Within HISS, O_i near the a-ZrO2/a-Al2O3 interface (1.2 Å into the amorphous Al2O3 from interface 2, bonded to 1 Al + 1 O + 1 Zr at charge 0, bonded to 2 Al + 1 Zr at charge -2) (remark: one site in one model; a metastable level in HSE06; the defect moves or rebonds away from this site; not converged with the cell's size; its depth differs with its charge; the same calculation in HSE06 missed its lab check) is found to have a (-1/-2) charge transition level above the VBM of amorphous ZrO2 of 2.14 eV.